DFT results

compound; space group; system; functional; calculated electronic band gap [eV]
BaSc2Te4; Cccm; on the lattice of BaIn2Te4; GGA-PBEsol; 1.44